Simulation summary

DFT-r2SCAN gives CdHgSeTe (space group #156) (biaxially strained by -1% in the (0001) plane) an E_strain of 1.508 meV atom⁻¹ and a mean biaxial stress (tension positive) of -0.754 GPa. rigid-ion Morse (force field) predicts that barium strontium zirconium oxide (BaSrZr2O6) (space group #123) (+4.5% [100]/[001] shear strain) has an E_strain of 6.987 meV atom⁻¹ and a shearing stress of 3.423 GPa. DFT-PBEsol predicts that sylvanite (AuAgTe4) (+0.75% uniaxial strain parallel to [010]) has an E_strain of 0.136 meV atom⁻¹ and a uniaxial stress σ (positive in tension) of 0.226 GPa. DFT-PBE gives cadmium indium gallium oxide (Cd2In3GaO8) (space group #166) (+1.6% biaxial strain parallel to (0001), zero out-of-plane strain) (remark: doubtful) an E_strain of 5.371 meV atom⁻¹. DFT-PBE predicts that In4S5Se (space group #5) (+2.4% biaxial strain parallel to (010), zero out-of-plane strain) has an E_strain of 10.06 meV atom⁻¹ and a mean biaxial stress (tension positive) of 3.036 GPa. PET-MAD-S 1.6 (machine-learned potential) predicts that Na3AsSe3 (space group P213) (+2.4% biaxial strain in the (001) plane) has an E_strain of 2.872 meV atom⁻¹ and a mean biaxial stress (tension positive) of 0.718 GPa. PET-MAD-S 1.6 (machine-learned potential) gives lanthanum zirconium oxide (La4Zr3O12) (space group #148) (biaxially strained by -1.6% in the (10-10) plane) an E_strain of 5.238 meV atom⁻¹ and a mean biaxial stress (tension positive) of -3.923 GPa. PET-OMat-S (machine-learned potential) predicts that SnGeSe4 (space group P21/c) (-0.8% uniaxial strain along [010]) has an E_strain of 0.205 meV atom⁻¹ and a uniaxial stress σ (positive in tension) of -0.290 GPa. DFT-PBEsol predicts that lithium metaarsenate (LiAsO3) (space group #167) (+1.5% biaxial strain parallel to (0001), zero out-of-plane strain) has an E_strain of 1.696 meV atom⁻¹ and a mean biaxial stress (tension positive) of 2.096 GPa. PET-MAD-S 1.6 (machine-learned potential) predicts that indium gallium oxide (InGaO3) (space group #194) (biaxially strained by -1.6% in the (0001) plane) has an E_strain of 6.293 meV atom⁻¹ and a mean biaxial stress (tension positive) of -5.675 GPa. optB88-vdW gives low cristobalite (silicon dioxide) (-1.5% uniaxial strain parallel to [001]) an E_strain of 0.388 meV atom⁻¹ and a uniaxial stress σ (positive in tension) of -0.673 GPa. DFT-PBEsol predicts that rhombohedral BTO (+0.8% uniaxial strain parallel to [0001]) has an E_strain of 0.502 meV atom⁻¹ and a uniaxial stress σ (positive in tension) of 1.831 GPa. DFT-PBE predicts that magnesium cadmium zinc oxide (Mg2Cd2Zn3O7) (space group #160) (biaxially strained by +2.4% in the (0001) plane) has an E_strain of 8.378 meV atom⁻¹ and a mean biaxial stress (tension positive) of 4.201 GPa. PET-MAD-S 1.6 (machine-learned potential) gives PtSn4 intermetallic (space group #68) (-3% uniaxial strain parallel to [001]) an E_strain of 5.837 meV atom⁻¹ and a uniaxial stress σ (positive in tension) of -2.521 GPa. GFN1-xTB (tight binding) predicts that CaF2-type nickel disilicide (uniaxial ε_[001] = +2.4%, ε⊥ = 0) has an E_strain of 2.286 meV atom⁻¹ and a uniaxial stress σ (positive in tension) of 1.880 GPa. r²SCAN+rVV10 predicts that Ga2AlAs3 (space group P3m1) (-1.5% biaxial strain in the (0001) plane) has an E_strain of 5.713 meV atom⁻¹ and a mean biaxial stress (tension positive) of -2.801 GPa. CHGNet 0.3.0 (machine-learned potential) gives MgGa2S2Se2 (space group C2) (+0.75% biaxial strain in the (001) plane) an E_strain of 0.381 meV atom⁻¹ and a mean biaxial stress (tension positive) of 0.331 GPa. SevenNet-l3i5 (machine-learned potential) predicts that cubic double perovskite ScPb2SbO6 (biaxially strained by -1.5% in the (111) plane) (remark: doubtful: the cells may differ in a second way, such as a distortion that only some of them made, so their differences needn't come from the stated change) has an E_strain of 4.556 meV atom⁻¹ and a mean biaxial stress (tension positive) of -4.041 GPa. MEAM (force field) gives Fe5Co3 (space group C2/m) (+1.2% biaxial strain in the (001) plane) an E_strain of 3.344 meV atom⁻¹ and a mean biaxial stress (tension positive) of 3.819 GPa. PET-OMat-S (machine-learned potential) predicts that orthorhombic tungsten semicarbide (+1.6% uniaxial strain parallel to [001]) has an E_strain of 3.518 meV atom⁻¹ and a uniaxial stress σ (positive in tension) of 5.464 GPa. DFT-PBEsol gives calcium hafnium cadmium carbide (Ca3Hf3Cd2C2) (space group #115) (+3% biaxial strain parallel to (001), zero out-of-plane strain) an E_strain of 21.38 meV atom⁻¹ and a mean biaxial stress (tension positive) of 5.244 GPa. EAM (force field) gives Ta2WMo3 intermetallic (space group #38) (+6.75% [001]/[100] shear strain) an E_strain of 25.76 meV atom⁻¹ and a shearing stress of 7.552 GPa. r²SCAN+D3(BJ) gives ruthenium(VIII) oxide (RuO4) (space group #15) (+1.5% biaxial strain parallel to (100), zero out-of-plane strain) an E_strain of 0.073 meV atom⁻¹ and a mean biaxial stress (tension positive) of 0.495 GPa. PET-OMat-S (machine-learned potential) gives FeCo2Sn3 intermetallic (space group #65) (uniaxial ε_[100] = +1%, ε⊥ = 0) an E_strain of 0.730 meV atom⁻¹ and a uniaxial stress σ (positive in tension) of 1.308 GPa. DFT-r2SCAN gives Zn5S3SeTe (space group #44) (-1.5% biaxial strain parallel to (001), zero out-of-plane strain) an E_strain of 5.151 meV atom⁻¹ and a mean biaxial stress (tension positive) of -2.400 GPa. DFT (LDA) predicts that Fe2CoNi intermetallic (space group #123) (-1.5% uniaxial strain parallel to [100]) (remark: doubtful: it includes the strain energy of another functional's geometry) has an E_strain of -3.702 meV atom⁻¹. PET-OMat-S (machine-learned potential) gives NaTiSSe (space group #25) (biaxially strained by +3% in the (001) plane) an E_strain of 5.424 meV atom⁻¹ and a mean biaxial stress (tension positive) of 1.053 GPa. MACE-MPA-0 (machine-learned potential) predicts that B1 barium telluride (uniaxial ε_[001] = +3.6%, ε⊥ = 0) has an E_strain of 11.33 meV atom⁻¹ and a uniaxial stress σ (positive in tension) of 2.109 GPa. MACE-MPA-0 (machine-learned potential) gives Ge2STe (space group #6) (biaxially strained by +2% in the (001) plane) an E_strain of 4.958 meV atom⁻¹ and a mean biaxial stress (tension positive) of 1.461 GPa. GFN1-xTB (tight binding) gives SnSi6Ge7 (space group #5) (+1% biaxial strain parallel to (100), zero out-of-plane strain) an E_strain of 2.476 meV atom⁻¹ and a mean biaxial stress (tension positive) of 1.635 GPa. PET-OMat-S+D3(BJ) (machine-learned potential) gives In8PAs7 (space group #146) (+1.5% uniaxial strain parallel to [1-100]) an E_strain of 1.121 meV atom⁻¹ and a uniaxial stress σ (positive in tension) of 0.959 GPa. MACE-MPA-0 (machine-learned potential) predicts that niobium titanium oxide (NbTiO4) (space group #123) (-0.8% uniaxial strain parallel to [001]) has an E_strain of 0.941 meV atom⁻¹ and a uniaxial stress σ (positive in tension) of -3.682 GPa.